## Mg2Si2AsP3 (space group C2, no. 5)
r2SCAN results
electron polaron coupling constant α: 0.274
stabilisation energy of the electron polaron: 14 meV
electron polaron effective mass: 0.37 m_0
Fröhlich electron-phonon coupling parameter for holes: 0.301
h⁺ polaron binding energy: 16 meV
effective mass of the hole polaron: 0.42 m_0

## Ca3IrO6 (space group R-3)
r2SCAN results
pressure derivative of the highest mode frequency: 5.7 cm-1/GPa
Grüneisen parameter γ_i of the highest-wavenumber mode: 0.89
minimum mode Grüneisen parameter for frequencies at or above 50 cm-1: -0.7
B: 115 GPa

## dolomite (calcium magnesium carbonate), n-type conduction
r2SCAN+SOC results
thermopower at 300 K for a doping level of 1e+18 cm⁻³: -605 uV/K
thermopower at 300 K for a doping level of 1e+19 cm⁻³: -407 uV/K
thermopower at 300 K for a doping level of 1e+20 cm⁻³: -215 uV/K
thermopower at 300 K for a doping level of 1e+21 cm⁻³: -76 uV/K

## calcium bismuth phosphide Ca3BiP (space group Pnma, no. 62)
r2SCAN+rVV10 results
mean force-constant self-term for Ca: 70 N/m
mean force-constant self-term for Bi: 59 N/m
mean force-constant self-term for P: 119 N/m

## SrGaPO (space group P63mc, no. 186)
r2SCAN results
maximum thickness-shear electromechanical coupling coefficient k²: 5.0 %
largest thin-film piezoelectric coefficient e_31,f: 0.47 C m⁻²
maximum harvesting FOM (e_31,f)²/(ε_0ε_r): 2.2 GPa

## B11 ZrAg
r2SCAN results
relative increase in electrical resistivity with temperature at 300 K: 0.36 % per K
volume resistivity at 77 K: 2.7 μΩ-cm
8 nm wire resistivity at 300 K along the best of three axes: 30 μΩ-cm
300 K current-weighted mean free path of conduction electrons: 8.7 nm
τ_Drude (300 K): 15 fs
electron thermal conductivity k_e at 300 K (WF law): 46 W/m-K

## WMo3Te2Se6 (space group P3m1, no. 156), n-type conduction
r2SCAN+SOC results
remark: The undoped crystal's own electrons and holes change the coefficient by 10 μV/K or more up to 10¹⁸ per cm³ at 600 K and up to 10¹⁹ at 900 K, and the second set's often at heavier doping and lower temperature too. Those values hang on the gap, and on giving electrons and holes the same relaxation time. r2SCAN usually makes a gap too narrow. HSE06 gives these bands a gap of 0.83 eV
thermopower at 300 K for a doping level of 1e+18 cm⁻³: -541 uV/K
thermopower at 300 K for a doping level of 1e+19 cm⁻³: -344 uV/K
thermopower at 300 K for a doping level of 1e+20 cm⁻³: -155 uV/K
thermopower at 300 K for a doping level of 1e+21 cm⁻³: -58 uV/K

## Zn2WO4 (space group C2/c), at 300 K
r2SCAN+U results
upper cut-off frequency enclosing 50% of the integrated spectral thermal conductivity κ(ω) for 100 nm grains: 56 cm-1
upper cut-off frequency enclosing 90% of the integrated spectral thermal conductivity κ(ω) for 100 nm grains: 446 cm-1